Simulation summary

According to WC, a freestanding sheet of MoS₂ (+1.5% uniaxial strain in its plane, at right angles to a shortest lattice vector) has an energy relative to the unstrained cell of 2.551 meV/atom and a uniaxial stress, positive in tension of 1.895 N/m.
According to PET-OMat-S (machine-learned potential), a freestanding sheet of HfTaTe₄ (+3% biaxial strain in its plane) has an energy relative to the unstrained cell of 15.19 meV/atom and a mean in-plane stress, positive in tension of 1.798 N/m.
According to MACE-MPA-0 (machine-learned potential), FePtCo6 in P4/mmm (+3.6% shear strain between [001] and [100]) has an energy relative to the unstrained cell of 5.946 meV/atom and a shear stress of 4.501 GPa.
At the PBE level, ordered Mg₀.₂Zn₀.₈S in R3m (+1.5% biaxial strain in the (0001) plane) shows an energy relative to the unstrained cell of 3.484 meV/atom and a mean in-plane stress, positive in tension of 1.915 GPa.
According to PET-OMat-S (machine-learned potential), Zn₂SiO₄ in I4̄2d (+1.5% biaxial strain in the (001) plane) has an energy relative to the unstrained cell of 2.300 meV/atom and a mean in-plane stress, positive in tension of 2.131 GPa.
At the GFN1-xTB (tight binding) level, Co₃NiGeSi₃ in R3 (+0.75% shear strain between [11-20] and [1-100]) shows an energy relative to the unstrained cell of 0.141 meV/atom and a shear stress of 0.494 GPa.
At the PET-MAD-S 1.6 (machine-learned potential) level, Sn3SiGe4 in P3m1 (+1.5% biaxial strain in the (0001) plane) shows an energy relative to the unstrained cell of 4.308 meV/atom and a mean in-plane stress, positive in tension of 1.663 GPa.
According to PBE+D3, Cd₄Hg₂SSe₅ in P3m1 (+1.6% biaxial strain in the (11-20) plane, other dimensions held) has an energy relative to the unstrained cell of 4.625 meV/atom and a mean in-plane stress, positive in tension of 1.594 GPa.